Crystal, Symmetry, System, Theory, Result
W2Mo3, I4/mmm, -, PBEsol, N(E) within ~0.2 eV of EF 0.549 states/eV per atom
Rh₃CuZn₂, -, "slab cut parallel to the (010) plane, slab thickness ca. 13 Å, Miller indices {110} in the underlying cubic lattice, Ni substitution at the outermost Cu positions", PBEsol, N(E) within ~0.2 eV of EF 1.253 states/eV per atom; spin polarisation near the Fermi level -11.57 %; maximum local spin moment 0.588 Bohr magnetons